* a-InGaZnO4 (cooling rate 270 K/ps), O atom (bonded to 2 In and 2 Zn; 3.20 Å from the defect) at an O vacancy (charge +2; the missing O was bonded to 1 In and 2 Ga; nearest metals Ga at 2.1 Å, In at 2.2 Å, Ga at 2.4 Å, Zn at 3.0 Å and Ga at 3.0 Å): HSE06 on r²SCAN geometries (remark: such values missed their lab check; a learned potential made the glass; includes a lasting rearrangement of the glass) ¹⁷O C_Q 1.59 MHz
* In in place of one Co atom in the top plane of the ferromagnetic Co(0001) surface, In relaxes off the site: r²SCAN+rVV10 on rescaled rev-vdW-DF2 geometries (remark: the same calculation in rev-vdW-DF2 missed its lab check on pure metals) In_Co defect formation energy with chemical potentials from gas-phase InH3 minus 3/2 H2 for In and the ferromagnetic elemental solid for Co -2.87 eV, energy of the impurity at this site relative to the same kind of site 4.0 Å deep (negative means more stable here) -2.11 eV
* gas-phase reaction SiH3(NHEt) → SiH4 + HN=CHMe: CCSD(T)//PBE0-D3(BJ) (remark: not checked against measurements) single-step barrier height in enthalpy at 298 K 320.5 kJ/mol
* acid-mediated (H3O⁺) hydrolytic rupture of the Ge–O bond in the oxidized-SiGe model compound Ge(OH)3-OSi(OH)3 in water, 3 further explicit waters, etchant at 1 mol/L, associative path: ωB97M-V/C-PCM//B3LYP-D4 (remark: this method missed its lab check; probably too high, as the hydronium must stay beside the bond) Gibbs energy of activation at 25 °C taken as the largest increase from the reactants or any preceding minimum 72.7 kJ/mol, log₁₀(k_TST/s⁻¹) per bond (25 °C, [etchant] = 1 M) 0.1